DFT results

According to GAM, stannite CdCu2GeTe4 (+2% uniaxial strain along [001], other dimensions held) has a calculated band gap of 0.0 eV.
At the HSE06 level, Co3Ca2P [R-3m] shows a calculated band gap of 0.0 eV.
According to TASK, Li3AsS3Te [R3m] has a calculated band gap of 2.3 eV.
At the optB86b-vdW level, h-Al2Ti (+2.25% biaxial strain in the (100) plane) shows a calculated band gap of 0.0 eV.